crystal; space group; case; theory; calculated band gap [eV]; experiment
orthorhombic HfNiGe; Pnma; lattice parameters set to TiNiGe values; r2SCAN; 0.00; -
triclinic phosphorus mononitride; P1; -; HSE06+D3(BJ); 2.65; -
rhombohedral BeZnSTe; R3m; +1.6% strain applied along the [0001] axis; PBEsol; 0.60; -
orthorhombic InAl₅PAs₅; Pmm2; at a pressure of 8 GPa; DD-r²SCANH; 1.98; -
tetragonal HfThCl₈; I-4m2; -; HSE06; 4.64; -
tetragonal BSi₂P; I-42d; -; HSE12; 1.17; -
InGaO₃ II; -; uniaxially strained by -2.25% along [11-20], zero transverse strain; r²SCAN+D4; 2.45; unstrained InGaO3 (β-Ga2O3 type, C2/m): band gap = 3.3 eV (approximate)
cubic MgPtCuIn; F-43m; -; HSE06; 0.00; -